First-principles data

r²SCAN ΔSCF on r²SCAN+rVV10 geometries gives a surface W atom (bonded to 10 W, and to O of the adsorbate; 0.1 Å above the adsorbate-free surface's top heavy atom) beside intact adsorbed RuCpEt(CO)2 on pristine W(110) (coverage 0.88 per nm²) (remark: its lab check passed, but had no case like this) an E$_{B}$(W 4f7/2) (E$_{F}$ = 0, calibrated to one experimental line) of 31.41 eV, a W 4f7/2 binding energy shift relative to the substrate peak of 0.02 eV, a W 4f7/2 core-level shift excluding final-state screening, relative to the same line of the substrate of 0.21 eV and a W 4f7/2 final-state shift vs. the substrate line of -0.19 eV.